Simulation summary

r2SCAN run on Rh₃TaTi₂ [P2/m] finished: size of the spin moment per titanium atom with spin-orbit interaction included = 0.15 μB, size of the spin moment per tantalum atom with spin-orbit interaction included = 0.20 μB